DFT results

transition-state theory on rev-vdW-DF2//r2SCAN+rVV10 (no better than guessing on published processes) predicts that the initial uptake of bis(ethylcyclopentadienyl)ruthenium after the inhibitor trimethoxy(propyl)silane (100 Pa; a full layer wherever it stays) on uncovered Ru(0001) vs. AlN(0001) with fractional coverages of 0.75 for NH2 and 0.25 for NH3 on the outermost Al sites (p_precursor = 10 Pa) (remark: this method missed its lab check on sticking probabilities; first steps on ideal surfaces, not a film's selectivity; this approach missed its lab check on selectivity; uptake on AlN may be too low; uptake on Ru(0001) is rough) has a log10 of the uptake rate ratio of Ru(0001) to AlN at 150 °C of 18.4, a log10 of the uptake rate ratio of Ru(0001) to AlN at 250 °C of 14.7 and a log10 of the uptake rate ratio of Ru(0001) to AlN at 350 °C of 12.2.